Au2SnSb (R-3m, no. 166) by GGA-PBEsol => N(E) within ~0.2 eV of EF 0.463 states/eV per atom, average Fermi velocity 10.17 10⁵ m/s, G_Hill 16.69 GPa, Hill-averaged Young's modulus 47.18 GPa, elastic constant C11 119.5 GPa, elastic constant C12 69.50 GPa
Au4Cu5Zn (010) surface (C2/m, no. 12), film thickness 3.9 Å by GGA-PBEsol => work function φ 5.00 eV
PtPb2 (100) surface (I4/mcm, no. 140), film thickness 7.0 Å by HISS+SOC => calculated Eg 0.00 eV
Cd5ZnS2Se4 (Cm), As substituting for Se (site 3 of 4), 1 in 12 by r²SCAN => substitution energy E_sub 2.28 eV
BaSi2 (P4332, no. 212), Ge replacing Si, 1 out of 32 by r²SCAN => unit cell dimension a 6.744 Å, average of the 3 shortest interatomic distances from the doping site 2.522 Å, atomic volume change ΔΩ/Ω0 0.336 %
Ta4Mo3Ir (Pmmm, no. 47) by PET-OMAD-S (machine-learned potential) => bulk modulus 234 GPa
V2CGe (11-20) surface (R3m, no. 160), film thickness 5.9 Å by r²SCAN => avg. NN distance rNN 2.083 Å, slab thickness between the outermost nuclei 4.534 Å, shortest interatomic distance d_min 1.899 Å
YPt6Ga (P4/mmm, no. 123), Sn replacing Ga, 1 out of 4 by TM => N(E) within ~0.4 eV of EF 0.580 states/eV per atom
Hf3Se4 (110) surface (C2/m, no. 12), film thickness 13.7 Å by HISS => calculated Eg 0.00 eV
orthorhombic PtSi, Al replacing Pt, 1 out of 16 by MACE-MPA-0 (machine-learned potential) => substitution energy E_sub 1.80 eV
CuWO4 (P21/c), Ta substituting for W, 1 in 4 by GGA-PBEsol (remark: not the ground state; doubtful: the moment doesn't fit the electron count, so bands are partly filled on this k-mesh) => N(E) within ~0.4 eV of EF 0.370 states/eV per atom, electron spin polarization in an energy window around EF -4.56 %, total magnetic moment per cell 2.791 μB, maximum spin magnetic moment on a single atom 0.505 μB
CdHgSe2 (C2/c) by GGA-PBEsol => unit cell dimension a 7.115 Å, length of lattice vector b 4.460 Å, unit cell dimension c 13.24 Å, calculated density 7.586 g/cm3, avg. NN distance rNN 2.544 Å, average nearest-neighbor distance around Cd (CN = 4) 2.670 Å
Ti3AuAl2 (P4/mmm), (110) surface, 6.0 Å film by r²SCAN+SOC => γ_surf 1.80 J/m2
Pt2Sn3 (P63/mmc, no. 194), Fe replacing Pt, 8.33% Fe doping by PBEsol+DMFT => maximum long-time d-shell magnetic moment in the paramagnetic phase 1.119 μB, largest unscreened (instantaneous) d-shell local moment 1.981 μB
HfZr3Se8 (R-3m, no. 166) by rVV10 (remark: doubtful: the gap is so narrow that the bands may be inverted) => me* 0.39 m₀
AgIn3P2Te2 (P-4m2, no. 115) by HSE06 => calculated largest spacing between adjacent energy levels near the Fermi level 0.725 eV, calculated energy of the lowest unoccupied state relative to the highest occupied state 0.725 eV